crystal & space group & system & theory & remark & result \\
\hline
hafnium niobium tin sulfide HfNbSn2S8 & - & neutral tin vacancy (site 2 of 2) in a sheet, supercell of 36 atoms & DFT (r2SCAN) & doubtful & work function 6.56 eV \\
tetragonal Ti-Mo-Bi compound Ti5MoBi2 & I4/mmm & titanium-site hafnium (14-fold site), substituted fraction x = 1/20 & hybrid DFT (HSE06) & - & density of states within about 0.4 eV of the Fermi level 0.678 states/eV per atom \\
orthorhombic Co-Pt-Ni-Al compound CoPtNi3Al3 & Amm2 & - & SOGGA & - & computed band gap 0.00 eV \\
trigonal yttrium zirconium nitride Y3Zr2N4 & P-3m1 & neutral zirconium-on-yttrium antisite defect (6-fold site), supercell of 36 atoms & DFT (LDA) & - & density of states within about 0.4 eV of the Fermi level 0.394 states/eV per atom \\